DFT results

Al–O cleavage reaction Al(OH)2(H2O)–OSi(OH)3 + H2O2 in water (aluminum silicate cluster model, O–O bond unbroken), 3 additional explicit waters, etchant concentration 1 mol L⁻¹, via initial coordination of the entering ligand to the metal, not the lowest route located
functional: ωB97M-V/C-PCM//B3LYP-D4
remark: this method missed its lab check; the metal has fewer neighbors than in many solids, so may react far more easily than its film; the metal may hold too few waters; ωB97M-V's barriers on metals are below measured ones; forms with a further bridge, which can be much lower, were left out
Gibbs free energy barrier at 25 °C (largest rise from the reactants or any preceding minimum): 56.3 kJ mol⁻¹

[B(OH)F2-F]⁻ + OH⁻ reaction (B–F bond cleavage, aqueous), 1 M etchant, +3 explicit H2O, dissociative route
functional: LC-ωPBE-D3(BJ)/SMD//B3LYP-D4
remark: this method missed its lab check; continuum solvation is poor at so high a charge
Gibbs free energy barrier at 25 °C (largest rise from the reactants or any preceding minimum): 93.0 kJ mol⁻¹
per-bond log10 TST rate (rate in s⁻¹) for 1 M etchant at T = 25 °C: -3.5